Calculated properties

The band of the bend of OH bonded to Si (mixed with the Si-O stretch of OH bonded to Si; the 2nd highest in wavenumber of 3 such; one mode per cell) at the reacting site before the step (O)2Hf(NEtMe)2* + H2O → (O)2Hf(NEtMe)(OH)* + HNEtMe (earlier: Hf(NEtMe)4 binds at O-H and loses NEtMe as HNEtMe, then the grafted group loses NEtMe as HNEtMe to another O-H) on amorphous SiO2 with 4.1 OH per nm² (1.5 nm² cell) was studied in r2SCAN+rVV10 (remark: not checked against measurements; one small patch, and a learned potential made the glass), where its IIR per cell (E ⊥ surface) equals 26 km/mol.